Calculated properties

Ni<sub>5</sub>Au (No. 123) / r2SCAN+SOC / magnetic moment 0.6 μB per atom
CaMnBr<sub>6</sub> (No. 5) / LDA / magnetic moment 0.4 μB per atom
MoBr<sub>3</sub> (No. 167) / r²SCAN (remark: not the ground state; doubtful: two programs disagree under PBEsol) / magnetic moment 0.8 μB per atom
HfRu<sub>2</sub>Cd (No. 123) / PBEsol+SOC / magnetic moment 0.1 μB per atom
FeRh<sub>2</sub>In (No. 123), under uniaxial strain of -1.5% in the [100] direction / AM05 / magnetic moment 1.1 μB per atom
MgVI<sub>4</sub> (No. 166) / LDA (VWN) / magnetic moment 0.5 μB per atom
Heusler MnCo<sub>2</sub>Sn, +2.25% [110]/[001] shear strain / GGA-PBEsol / magnetic moment 1.3 μB per atom; vs measured: unstrained MnCo2Sn (Fm-3m): saturation moment per atom 1.27 μB
Ir2MnGa (P4/mmm) / mBEEF / magnetic moment 1.1 μB per atom
TmBi<sub>2</sub>Se<sub>4</sub>Br (No. 123) / GGA-PBEsol / magnetic moment 0.2 μB per atom
NbNiCo<sub>4</sub> (No. 216) / SOGGA / magnetic moment 0.6 μB per atom
YMn₂Ga₂C (P4/mmm, no. 123) / GGA-PBEsol / magnetic moment 0.3 μB per atom
Sr<sub>2</sub>K<sub>2</sub>NiO<sub>2</sub>S<sub>2</sub> (No. 139) / PBEsol+U / magnetic moment 0.2 μB per atom